Simulation summary

formula  symmetry  case  functional  remark  result
cubic Sc2O3  Ia-3  F on O's site, net spin 0 μB at charge +1 and 1 μB at charge 0  HISS  from an extrapolated curve; such barriers missed their lab check, and real ones can be far lower  classical electron-capture energy barrier from the crossing of the configuration-coordinate curves, initial charge +1 0.08 eV; Marcus barrier for conduction-band electron capture by the +1 charge state 0.09 eV
α-quartz SiO₂  -  substitutional carbon impurity at the silicon site complexed with a substitutional fluorine impurity at the oxygen site, μ_tot(q = +1) = 0 μB, μ_tot(q = 0) = 1 μB, q = +1 in a metastable atomic configuration  HSE06  it has rearranged away from the named sites; such barriers missed their lab check, and real ones can be far lower  classical hole capture barrier at charge 0 from the configuration coordinate diagram 0.75 eV; hole capture barrier from Marcus theory (initial charge state 0) 0.80 eV
4H-SiC  P63mc  As on Si's site next to vanadium (V, which isn't a vacancy) on Si's site, on the hexagonal site of Si and the quasi-cubic site of Si, net spin 1 μB at charge +1 and 2 μB at charge 0  DD-r2SCAN  such barriers missed their lab check, and real ones can be far lower  classical electron-capture energy barrier from the crossing of the configuration-coordinate curves, initial charge +1 1.76 eV; Marcus barrier for conduction-band electron capture by the +1 charge state 1.53 eV; hole capture barrier from Marcus theory (initial charge state 0) 1.01 eV
zinc-blende GaAs  F-43m  interstitial Ru, net spin 1 μB at charge +1 and 2 μB at charge 0  r2SCAN  the carrier changes its orbital on the way; such barriers missed their lab check, and real ones can be far lower  classical electron-capture energy barrier from the crossing of the configuration-coordinate curves, initial charge +1 0.42 eV; Marcus barrier for conduction-band electron capture by the +1 charge state 0.33 eV; hole capture barrier from Marcus theory (initial charge state 0) 0.08 eV
GaN  -  substitutional magnesium impurity at the gallium site complexed with a substitutional zinc impurity at the gallium site, total magnetic moment 1 μB for q = -1 and 0 μB for q = -2  HISS  the pair isn't bound at some charges; from an extrapolated curve; such barriers missed their lab check, and real ones can be far lower  classical hole capture barrier at charge -2 from the configuration coordinate diagram 0.34 eV
cubic Y2O3  Ia-3  Zn on Y's site, on the Y site with 6 O neighbours at a mean 2.28 Å, net spin 1 μB at charge 0 and 0 μB at charge -1  r2SCAN  the same atoms are lower as another defect; the host also self-traps holes; from an extrapolated curve; such barriers missed their lab check, and real ones can be far lower  classical hole capture barrier at charge -1 from the configuration coordinate diagram 0.02 eV; hole capture barrier from Marcus theory (initial charge state -1) 0.03 eV
baddeleyite-type HfO₂  -  hafnium monovacancy complexed with an interstitial hydrogen atom, total magnetic moment 1 μB for q = 0 and 0 μB for q = -1  r2SCAN  the host also self-traps holes; from an extrapolated curve; such barriers missed their lab check, and real ones can be far lower  classical hole capture barrier at charge -1 from the configuration coordinate diagram 0.02 eV; hole capture barrier from Marcus theory (initial charge state -1) 0.03 eV
diamond cubic Si  Fd-3m  interstitial C next to interstitial N, net spin 1 μB at charge 0 and 0 μB at charge -1  r2SCAN  such barriers missed their lab check, and real ones can be far lower  classical electron-capture energy barrier from the crossing of the configuration-coordinate curves, initial charge 0 0.03 eV; Marcus barrier for conduction-band electron capture by the 0 charge state 0.03 eV; hole capture barrier from Marcus theory (initial charge state -1) 1.04 eV
InP  -  substitutional palladium impurity at the indium site, total magnetic moment 2 μB for q = -1 and 1 μB for q = -2  HSE06  the spin is unsure; such barriers missed their lab check, and real ones can be far lower  classical electron-capture energy barrier from the crossing of the configuration-coordinate curves, initial charge -1 0.00 eV; Marcus barrier for conduction-band electron capture by the -1 charge state 0.01 eV; hole capture barrier from Marcus theory (initial charge state -2) 1.66 eV
hexagonal La₂O₃  -  substitutional titanium impurity at the lanthanum site, μ_tot(q = 0) = 1 μB, μ_tot(q = -1) = 0 μB, q = -1 in a metastable atomic configuration  HISS  a lower electronic state was found; from an extrapolated curve; such barriers missed their lab check, and real ones can be far lower  classical electron-capture energy barrier from the crossing of the configuration-coordinate curves, initial charge 0 0.16 eV; Marcus barrier for conduction-band electron capture by the 0 charge state 0.18 eV
alpha-quartz GeO2  P3121  vacancy of O, net spin 1 μB at charge +1 and 0 μB at charge 0, in a metastable form at charge 0  HSE06  one charge is never the lowest (negative U); such barriers missed their lab check, and real ones can be far lower  classical electron-capture energy barrier from the crossing of the configuration-coordinate curves, initial charge +1 0.09 eV; Marcus barrier for conduction-band electron capture by the +1 charge state 0.07 eV; hole capture barrier from Marcus theory (initial charge state 0) 1.01 eV
BN  F4̄3m  substitutional silicon impurity at the boron site, total magnetic moment 0 μB for q = +1 and 1 μB for q = 0  HISS  one charge is never the lowest (negative U); from an extrapolated curve; such barriers missed their lab check, and real ones can be far lower  classical electron-capture energy barrier from the crossing of the configuration-coordinate curves, initial charge +1 0.14 eV; Marcus barrier for conduction-band electron capture by the +1 charge state 0.17 eV
α-Al₂O₃  R3̄c  substitutional lanthanum impurity at the aluminum site complexed with an oxygen monovacancy, total magnetic moment 0 μB for q = 0 and 1 μB for q = -1  DD-r2SCAN  such barriers missed their lab check, and real ones can be far lower  classical electron-capture energy barrier from the crossing of the configuration-coordinate curves, initial charge 0 0.10 eV; Marcus barrier for conduction-band electron capture by the 0 charge state 0.10 eV
HfZrO₄  Pc  substitutional magnesium impurity at the hafnium site complexed with an interstitial hydrogen atom, μ_tot(q = 0) = 1 μB, μ_tot(q = -1) = 0 μB, q = -1 in a metastable atomic configuration  r2SCAN  one charge is never the lowest (negative U); the host also self-traps holes; from an extrapolated curve; such barriers missed their lab check, and real ones can be far lower  classical hole capture barrier at charge -1 from the configuration coordinate diagram 0.10 eV; hole capture barrier from Marcus theory (initial charge state -1) 0.13 eV
beta-Ga₂O₃  C2/m  substitutional calcium impurity at the gallium site complexed with an oxygen monovacancy, O site with 3 Ga neighbours at a mean 1.91 Å and Ga site with 6 O neighbours at a mean 2.00 Å, magnetic moment 1 μ_B at q = 0 and 0 μ_B at q = -1, metastable configuration at q = -1  HISS  one charge is never the lowest (negative U); such barriers missed their lab check, and real ones can be far lower  classical electron-capture energy barrier from the crossing of the configuration-coordinate curves, initial charge 0 0.00 eV; Marcus barrier for conduction-band electron capture by the 0 charge state 0.00 eV
beta-Si₃N₄  P6₃/m  substitutional phosphorus impurity at the silicon site complexed with a nitrogen monovacancy, N site, CN = 3 (Si), d_avg = 1.74 Å, M = 0 μB (q = 0), 1 μB (q = -1)  HISS  one charge is never the lowest (negative U); such barriers missed their lab check, and real ones can be far lower  classical electron-capture energy barrier from the crossing of the configuration-coordinate curves, initial charge 0 0.11 eV; Marcus barrier for conduction-band electron capture by the 0 charge state 0.07 eV
rutile TiO₂  -  substitutional mercury impurity at the titanium site, total magnetic moment 1 μB for q = +1 and 0 μB for q = 0  HISS  one charge is never the lowest (negative U); depends on the cell's size; such barriers missed their lab check, and real ones can be far lower  classical electron-capture energy barrier from the crossing of the configuration-coordinate curves, initial charge +1 0.77 eV; Marcus barrier for conduction-band electron capture by the +1 charge state 0.81 eV
wurtzite AlN  P63mc  Pt on Al's site, net spin 3 μB at charge 0 and 2 μB at charge -1  r2SCAN  from an extrapolated curve; such barriers missed their lab check, and real ones can be far lower  classical electron-capture energy barrier from the crossing of the configuration-coordinate curves, initial charge 0 1.79 eV
InGaZnO₄  P2/m  substitutional nitrogen impurity at the oxygen site complexed with a substitutional silicon impurity at the gallium site, ordered cation arrangement, at the O site with 2 Ga and 2 Zn nearest neighbours, mean distance 2.03 Å, net magnetization 0 μB in charge state +2 and 1 μB in charge state +1, metastable structure in charge state +2  HISS  a lower electronic state was found; one vibration describes it poorly; such barriers missed their lab check, and real ones can be far lower  classical electron-capture energy barrier from the crossing of the configuration-coordinate curves, initial charge +2 0.17 eV; classical hole capture barrier at charge +1 from the configuration coordinate diagram 0.66 eV
baddeleyite (ZrO₂)  -  substitutional magnesium impurity at the zirconium site, total magnetic moment 0 μB for q = 0 and 1 μB for q = -1  r2SCAN  one charge is never the lowest (negative U); one vibration describes it poorly; from an extrapolated curve; such barriers missed their lab check, and real ones can be far lower  classical electron-capture energy barrier from the crossing of the configuration-coordinate curves, initial charge 0 0.02 eV; Marcus barrier for conduction-band electron capture by the 0 charge state 0.03 eV
GaP  -  substitutional rhodium impurity at the gallium site, total magnetic moment 1 μB for q = +1 and 0 μB for q = 0  r2SCAN  the spin is unsure; a lower electronic state was found; the carrier changes its orbital on the way; from an extrapolated curve; such barriers missed their lab check, and real ones can be far lower  classical hole capture barrier at charge 0 from the configuration coordinate diagram 0.04 eV
rutile SnO2  P42/mnm  Au on Sn's site, net spin 0 μB at charge +1 and 1 μB at charge 0  HISS  from an extrapolated curve; such barriers missed their lab check, and real ones can be far lower  classical electron-capture energy barrier from the crossing of the configuration-coordinate curves, initial charge +1 0.03 eV
cubic diamond (C)  -  substitutional sulfur impurity, total magnetic moment 0 μB for q = 0 and 1 μB for q = -1  HISS  such barriers missed their lab check, and real ones can be far lower  classical electron-capture energy barrier from the crossing of the configuration-coordinate curves, initial charge 0 0.01 eV; Marcus barrier for conduction-band electron capture by the 0 charge state 0.01 eV
ZnO  -  substitutional copper impurity at the zinc site complexed with a zinc monovacancy, μ_tot(q = -1) = 2 μB, μ_tot(q = -2) = 1 μB, q = -1 in a metastable atomic configuration  r2SCAN  from an extrapolated curve; such barriers missed their lab check, and real ones can be far lower  classical hole capture barrier at charge -2 from the configuration coordinate diagram 0.19 eV
antiferrodistortive SrTiO₃  -  substitutional molybdenum impurity at the titanium site, total magnetic moment 2 μB for q = 0 and 3 μB for q = -1  HSE06  the carrier changes its orbital on the way; depends on the cell's size; may include a distortion of the host itself; such barriers missed their lab check, and real ones can be far lower  classical electron-capture energy barrier from the crossing of the configuration-coordinate curves, initial charge 0 0.04 eV; Marcus barrier for conduction-band electron capture by the 0 charge state 0.04 eV; hole capture barrier from Marcus theory (initial charge state -1) 1.58 eV
diamond-cubic Ge  Fd-3m  C on Ge's site next to P on Ge's site, net spin 1 μB at charge 0 and 0 μB at charge -1  r2SCAN  the pair isn't bound at some charges; such barriers missed their lab check, and real ones can be far lower  classical electron-capture energy barrier from the crossing of the configuration-coordinate curves, initial charge 0 0.01 eV; Marcus barrier for conduction-band electron capture by the 0 charge state 0.01 eV; hole capture barrier from Marcus theory (initial charge state -1) 0.22 eV
ZnTe  -  substitutional chlorine impurity at the tellurium site, total magnetic moment 1 μB for q = 0 and 0 μB for q = -1  r2SCAN  one charge is never the lowest (negative U); one vibration describes it poorly; from an extrapolated curve; such barriers missed their lab check, and real ones can be far lower  classical hole capture barrier at charge -1 from the configuration coordinate diagram 0.35 eV
bixbyite In₂O₃  Ia3̄  interstitial hydrogen atom complexed with an oxygen interstitial, μ_tot(q = +1) = 0 μB, μ_tot(q = 0) = 1 μB, q = +1 in a metastable atomic configuration  r2SCAN  one charge is never the lowest (negative U); one vibration describes it poorly; such barriers missed their lab check, and real ones can be far lower  classical electron-capture energy barrier from the crossing of the configuration-coordinate curves, initial charge +1 0.60 eV